1. indium zinc oxide (amorphous, 2 In per 1 Zn), In atom (bonded to 6 O at 2.14 to 2.28 Å) (the higher in coupling of 2 such), melt-quench model no. 6, without defects: LAK on r²SCAN geometries (remark: such values missed their lab check, which had only other elements; a learned potential made the glass) QCC C_Q for In-115 185 MHz
2. W (space group No. 229), molybdenum as a solute on the (110) face, surface: vicinal (5 4 -1), unreconstructed, step direction: [1-11], terrace width: 11.6 Å, line density: 1 Mo per 8.2 Å of step, site: step edge, substituting W: DFT-PBEsol (remark: converged only to about 0.04 eV) work function minus that of the bare surface -0.04 eV
3. a-Si4O5N2, reaction Si-N + H2 → Si-H + H-N of one molecule with one Si-N bond, on average for 3 bonds taken as representative: rev-vdW-DF2 on r²SCAN+rVV10 geometries (remark: barely checked against measurements; a learned potential made the glass; probably about 0.2 eV too low, to judge by coupled cluster on molecules; at some sites the attacked bond doesn't fully break; at some sites a higher saddle may lie on the way) transition-state energy relative to the gas-phase molecule and pristine glass 2.60 eV, E_act with respect to the molecule's most favorable state next to the bond 2.63 eV
4. decomposition of adsorbed AlH(CH3)2 to adsorbed Al(CH3)2 and adsorbed H on aluminum-terminated θ-CuAl2(001) with 6.8 preadsorbed iodine atoms per square nanometer, A = 1.46 nm²: harmonic transition-state theory on RPBE//rev-vdW-DF2 (remark: the surface itself rearranges; an adsorbed state may be short-lived; the layer rearranges into a higher form than its reference, and a lower one may exist) lg(k_fwd/s⁻¹) at 200 °C 6.8, lg(k_fwd/s⁻¹) at 300 °C 7.9, lg(k_fwd/s⁻¹) at 400 °C 8.7
5. InP (F-43m) with Y on 1.56% of the In sites (3.1×10²⁰ cm⁻³), periodic array of neutral dopants, at the undoped r2SCAN+rVV10 lattice, no spin-orbit coupling: DFT-r2SCAN (remark: not checked against measurements) conduction-band velocity normalised to the undoped value, after correction for supercell folding, at the energy to which one electron per dopant would fill the band 0.99, unfolded conduction band (CB) weight at the Fermi level for an electron density equal to the dopant density 95 %, proportion of conduction-band wavefunction weight on Y sites at EF assuming one electron per dopant 0.8 %, host CB weight on the substitution site before doping (at EF for one electron per dopant) 0.9 %
6. Si/C co-doped Al0.75Sc0.25N (8.33% Si on metal sites, 8.33% C on anion sites) constrained to the flat-layered hexagonal geometry, fully relaxed, single Al32Sc12Si4C4N44 SQS: HSE06 on r²SCAN+rVV10 geometries (remark: not checked against measurements) ΔE_VBM with respect to the wurtzite phase (aligned at anion sites) 0.84 eV, CBM relative to wurtzite CBM (aligned at the anions) -0.23 eV
7. single Al adatom on Al(111) with a 3:1 Al:Mn mixed surface layer: DFT-PBEsol (remark: the adatom is metastable, as it's lower once it enters or rearranges the surface; the adatom is partly embedded, or the surface buckles under it; the added element's arrangement is assumed) adatom–Mn bond length (shortest) at the most stable site 2.40 angstrom, elevation above the unadsorbed surface's outermost atom at the energetically lowest site 0.96 angstrom, Bader charge at the most stable site 0.32 e, abs(ms) of the adatom from Hirshfeld partitioning, lowest-energy adsorption site 0.02 Bohr magnetons
8. AlRu (space group No. 221), B atoms dispersed at random in the lattice interstices, 2.8 defects per 100 lattice sites: DFT-PBEsol ρ_calc 7.92 g/cm^3, ΔV/V0 vs. the defect-free crystal with equal site count (uncertainty ≥ 0.5 percentage points) 2.3 %
9. wurtzite GaN (space group P63mc), Al on Ga's site next to interstitial F, charge 0, spin 1/2, about Cs symmetry, nucleus: Al with 1 F at 1.72 Å and 3 N at 1.87 to 1.88 Å, part of the defect, 3.11 Å from the atom with the most spin: DD-PBE0 on HSE06 geometries (remark: this charge is never the stable one) e²qQ/h of ²⁷Al 17.8 MHz, N↑ − N↓ in the atom's Voronoi cell -0.001 electrons
10. interstitial H near the interface of amorphous Al2O3 on SnO(001), distance to interface 2 = 4.9 Å, in a-Al2O3, CN(O) = 1 at q = +1, CN(Al) = 2 at q = -1: HISS (remark: one site in one model; its depth differs with its charge; the same calculation in HSE06 missed its lab check) spacing of the (q/q−1) and (q+1/q) charge transition levels, U_eff = ε(q/q−1) − ε(q+1/q), at q = 0 -2.76 eV
11. one chlorine atom introduced into the amorphous Ru80P20 structure, ensemble average over cells, tunneling effects ignored: PBEsol + harmonic transition-state theory on rescaled r²SCAN geometries and vibrations (remark: not checked against measurements; a most stable site has a host atom moved to another place, and a lower one may have been missed; mostly host atoms move at a saddle, so the prefactor is poor; a site's energy may be too low, if the glass itself settled; for H in metallic glasses such barriers are mostly above the measured ones; a learned potential made the glass; may be off by several orders of magnitude) base-10 logarithm of the diffusivity in m²/s at 25 °C -48.5, base-10 logarithm of the diffusivity in m²/s at 100 °C -40.2, base-10 logarithm of the diffusivity in m²/s at 400 °C -25.5
12. the reaction (CH3)3CNH2* → CH3C(CH2)(CH3)NH2* + H* on Rh(111) precovered with 9.9 F per nm², 1.01 nm² cell: harmonic transition-state theory on r²SCAN+rVV10//rev-vdW-DF2 (remark: the same calculation in rev-vdW-DF2 missed its lab check on clean surfaces' barriers; the slab's lower magnetic state isn't used; may be too fast, as any rise to the separated fragments isn't counted) lg(k_fwd/s⁻¹) at 200 °C 8.2, lg(k_fwd/s⁻¹) at 300 °C 9.0, lg(k_fwd/s⁻¹) at 400 °C 9.5
13. amorphous Ga2O3, O atom (bonded to 3 Ga; 3.23 Å from the defect) at an O vacancy holding one H (charge -1; as H on metal; the missing O was bonded to 3 Ga; nearest metals Ga at 1.4 Å, Ga at 1.5 Å, Ga at 2.6 Å, Ga at 2.8 Å and Ga at 3.4 Å): DFT-r2SCAN (remark: such values missed their lab check; a learned potential made the glass; the structure isn't a minimum in HSE06; metals trap two of the electrons) ¹⁷O quadrupolar coupling constant C_Q 5.28 MHz, quadrupole asymmetry parameter η 0.34
14. ZnS (space group No. 216), N_S at the ISF on the (111) plane, q = -1: HSE06 on r²SCAN geometries (remark: not checked against measurements) dopant segregation energy at the site closest to the fault plane, taken from the side of the polar fault with the lower dopant energy, negative values meaning segregation is favored 0.024 eV, minimum segregation energy over sites near the planar fault, for the side of the polar fault on which the defect has the lower energy, negative if bound to the fault 0.004 eV
15. the reaction Al(CH3CH(CH2)CH3)(Cp)* → Al(Cp)* + CH3CH(CH2)CH3* on Al-terminated Ni2Al3(10-11): harmonic transition-state theory on r²SCAN+rVV10//rev-vdW-DF2 (remark: the same calculation in rev-vdW-DF2 missed its lab check on barriers) lg(k_fwd/s⁻¹) at 200 °C 7.3, lg(k_fwd/s⁻¹) at 300 °C 8.3, lg(k_fwd/s⁻¹) at 400 °C 9.1, log10 of the reverse rate constant in s⁻¹ at 300 °C, per site at unit coverages 4.1
16. GaAl7N8 (space group Cm), Pb on Al's site, an ordered alloy, on the 2a site with 4 N neighbours at a mean 1.90 Å: DFT-r2SCAN number of unpaired electrons in the +1 charge state 0.0, number of unpaired electrons in the 0 charge state 1, number of unpaired electrons in the -1 charge state 0.0, Pb site-projected magnetic moment inside the PAW augmentation sphere, defect charge 0 0.15 Bohr magnetons
17. cassiterite (SnO2), Rh-on-Sn substitution, total spin moment of 2 μB in the +1 charge state and 1 μB in the 0 charge state: DFT-HSE06 (remark: such energies were too low in their lab check) vertical emission energy for radiative electron capture at charge state +1 1.28 eV, vertical optical transition energy for electron ionization at q = 0 2.56 eV, vertical emission energy for recombination of a valence band hole with the defect in charge state 0 0.30 eV, vertical photoionisation energy for hole release from charge state +1 1.58 eV
18. monoclinic ZrO2(-111) hydroxylated to 4.5 bridged OH groups/nm², reacted PCl3 (split into ClP (on O) and 2 × Cl (on Zr)), surface coverage 0.75 nm⁻²: r²SCAN on r²SCAN+rVV10 geometries (remark: other products may be lower) ΔVL on adsorption with respect to the adsorbate-free substrate 0.82 eV
19. XeF2 adsorbed on the clean La2O3(0001) surface of the hexagonal phase, not dissociated, surface concentration 0.83E14 cm-2: rev-vdW-DF2//r²SCAN+rVV10 (remark: not checked against measurements; at best metastable, as a reacted form is lower in r2SCAN+rVV10) adsorption energy, defined as E(adsorbate/surface) − E(surface) − E(free adsorbate) -0.46 eV
20. B4 ZnO, defect pair of a Cu-on-Zn substitution and a Ga-on-Zn substitution, q = 0: DFT-r2SCAN (remark: such values missed their lab check) O 1s binding energy shift relative to defect-free bulk in the initial-state approximation (single atom 3.5 Å from the defect centre) 0.57 eV
21. AlH(CH3) adsorbed on Al/Sc-terminated Al3Sc(111) precovered with 2.5 (MeCp) per nm², A = 2.03 nm²: optB88-vdW//rev-vdW-DF2 (remark: the same calculation in rev-vdW-DF2 missed its lab check on clean surfaces; the surface itself rearranges; an adsorbed state may be short-lived; may include a further rebuilding of the surface; the clean surface's cell may differ in width) change in E_ads with respect to the pristine surface (positive = less strongly bound) 0.15 eV
22. initially bare β-Si3N4(10-10), after replacing 1.5 N per nm² by 3 Br each, 1.32 nm² cell: rev-vdW-DF2//r²SCAN+rVV10 (remark: a rebuilt layer, which a real surface needn't reach) vacuum potential energy step change from the unmodified surface, relative to the deep-slab potential -0.16 eV
23. ZnGaInO4 (space group No. 10), defect pair of a Sn-on-In substitution and a W-on-In substitution, ordered cations, on the In site with 6 O neighbours (mean 2.19 Å) and the In site with 6 O neighbours (mean 2.19 Å), spin 1 μB at q = +3 and 2 μB at q = +2, metastable configuration at q = +3: DFT-r2SCAN (remark: the pair isn't bound at some charges; from an extrapolated curve; such barriers missed their lab check, and real ones can be far lower) classical activation energy for electron capture at charge +3, from the CC diagram 0.05 eV, nonradiative electron capture barrier in the Marcus approximation, charge state +3 before capture 0.05 eV, Marcus barrier for hole capture in charge state +2 0.09 eV
24. unfunctionalized NiAl(110), ordered monolayer of the phosphonic acid C4H11O3P (R-PO(OH)2 → RPO3H* + ½ H2, R = butyl), areal density 3.46 nm⁻², 2-molecule supercell: r²SCAN+rVV10 on rev-vdW-DF2 geometries (remark: not checked against measurements) monolayer formation energy per molecule from the uncoated substrate and the vapor (negative values favorable) -2.59 eV, bare-substrate work function 4.88 eV
25. gallium zinc oxide (amorphous, 5 Ga per 1 Zn), O atom (bonded to 3 Ga; 3.94 Å from the defect) at an O vacancy holding one H (charge -1; as H on metal; the missing O was bonded to 3 Ga; nearest metals Ga at 1.6 Å, Ga at 1.7 Å, Ga at 2.2 Å, Ga at 3.2 Å and Ga at 3.3 Å): LAK on r²SCAN geometries (remark: such values missed their lab check; a learned potential made the glass; metals trap two of the electrons) ¹⁷O quadrupolar coupling constant C_Q 5.70 MHz
26. AlRh (space group No. 221), freestanding 5.05 nm (110) film, 24-layer slab at 300 K, current in the [1-10] direction: PBEsol on rescaled r²SCAN geometries (remark: not checked against measurements) Sharvin conductance per unit width 24.7 G₀/nm, G_ballistic/A 0.379 ×10¹⁵ S/m², ballistic G/A as a fraction of the bulk value 0.896, bulk-normalized conductivity (CRTA, same τ as bulk) 0.774
27. Ta-N cleavage by aqueous OH⁻ etchant on surface-oxidized Ta nitride (surface cluster model TaO(OH)2-NHTaO(OH)2), with 3 extra water molecules treated explicitly, 1 mol L⁻¹ etchant, via hydrolysis: ωB97M-V/SMD//B3LYP-D4 (remark: this method missed its lab check; the metal has fewer neighbors than in many solids, so may react far more easily than its film; the metal may hold too few waters; ωB97M-V's barriers on metals are below measured ones; forms with a further bridge, which can be much lower, were left out) ΔG‡ component at 25 °C from the electronic energy in vacuum 51.3 kJ/mol, implicit-solvent correction to the activation free energy at 25 °C -1.4 kJ/mol, zero-point energy contribution to the Gibbs free energy of activation at 25 °C -6.8 kJ/mol, thermal enthalpy term ΔH‡_therm of the Gibbs energy of activation at 25 °C 0.2 kJ/mol
28. indium zinc oxide (amorphous, 5 In per 1 Zn), In atom (with a share of the trapped electrons; neighbours O at 2.11, 2.17, 2.17 and 2.62 Å; nearest metal In at 2.78 Å; 3.29 Å from the defect) at interstitial H (charge -1; as a hydroxyl; nearest metals In at 2.7 Å, In at 2.7 Å, In at 2.9 Å, In at 3.3 Å and In at 3.3 Å): DFT-r2SCAN (remark: a learned potential made the glass; metals trap two of the electrons, and in HSE06 such forms are almost never as stable as charge +1; includes a lasting rearrangement of the glass) change in atomic-sphere s occupancy Δns (same atom, with the defect minus without) 0.13
29. AlP (space group No. 216), fully relaxed (111)[11-2] shear deformation: RPBE τ_true(γ = 1.4%) 0.53 GPa, τ_true(γ = 3.5%) 1.27 GPa, τ_true(γ = 7%) 2.40 GPa, τ_true(γ = 10.5%) 3.36 GPa, τ_true(γ = 14%) 4.19 GPa, τ_true(γ = 17.5%) 4.88 GPa
30. aqueous-phase reaction of HF2⁻ with Ge(GeH3)(OH)2-GeH3 (Ge cluster model) that breaks the Ge-Ge bond, explicit solvation by 4 further H2O, 1 mol dm⁻³ etchant, by an associative mechanism: LC-ωPBE-D3(BJ)/SMD//B3LYP-D4 (remark: this method missed its lab check; the change with temperature is unreliable; ωB97M-V's barriers for Ge and SiGe are far above those from measured etch rates) log10(k_Eyring/s⁻¹) per bond at 80 °C with 1 mol/L etchant -7.9
31. a shorted capacitor of polar (Pca21) HfO2 (111) between Ru(0001) electrodes, 6 cation planes thick, hcp Ru strained to fit the film, abrupt single-domain model, polarization counted from cubic fluorite, with 1 O removed for each outermost cation at its top interface, polarized away from the top interface, planes counted from the interface that the polarization points away from: r²SCAN+rVV10 (remark: not checked against measurements) PDOS of cation plane 1 at the Fermi level 0.26 per eV per cation, PDOS of cation plane 2 at the Fermi level 0.0099 per eV per cation, PDOS of cation plane 3 at the Fermi level 0.00046 per eV per cation, PDOS of cation plane 4 at the Fermi level 0.00040 per eV per cation, PDOS of cation plane 5 at the Fermi level 0.0070 per eV per cation, PDOS of cation plane 6 at the Fermi level 0.15 per eV per cation
32. GaAl3P4 (space group P-43m), Pb on Ga's site, an ordered alloy: DFT-r2SCAN (remark: this charge state isn't settled) shortest Pb–P bond length, q = 0 2.66 angstrom, Pb dopant offset from the lattice site at q = 0 0.02 angstrom, shortest Pb–P bond length, q = -1 2.74 angstrom, Pb dopant offset from the lattice site at q = -1 0.03 angstrom